DFT results

NiAl(110) coating on Y2Si2O7(111) (thortveitite structure) | r2SCAN+rVV10 | interfacial spacing d: 1.51 Å
Si(111)/Pd3Sn interface | r²SCAN | areal energy density of the interface: 0.00 J/m^2
I-4 ZnGa2Se4(001) on P-3m1 La2O2S(01-11) | r2SCAN+rVV10 | W_sep: 1.04 J/m^2 | shortest interatomic distance across the interface: 1.91 Å | interface dipole: 2.44 eV
Fddd TiGe2(111) on Pnma LaScO3(111) | r2SCAN+rVV10 | shortest interatomic distance across the interface: 1.87 Å | interface dipole: 1.92 eV
P-4m2 InGaAs2(100) [zincblende (110)] on P-4m2 AlInAs2(112) [zincblende (110)], fit 4 | r2SCAN+rVV10 with dielectric-dependent hybrid r2SCAN band edges (remark: not checked against measurements) | valence-band edge of the film above that of the substrate: 0.34 eV | conduction-band edge of the film above that of the substrate: -0.67 eV
P6_3/m LaBr3(10-10) on I4/mmm BaO2(001) | r2SCAN+rVV10 | W_sep: 0.22 J/m^2 | shortest interatomic distance across the interface: 3.12 Å | interface dipole: 0.34 eV
P-31m Ta2N(10-10)/Pmc2_1 ScAlN2(010) [wurtzite (10-10)] interface | r2SCAN+rVV10 with HSE06 band edges (remark: this method failed a lab check: a barrier's change between two metals on one substrate) | electron injection barrier: 1.91 eV | hole injection barrier: 2.30 eV
Fd-3m Si(110) on I-42d ZnGeAs2(110) | r2SCAN+rVV10 (remark: not checked against measurements) | valence-band edge of the film above that of the substrate: -0.30 eV | conduction-band edge of the film above that of the substrate: -0.15 eV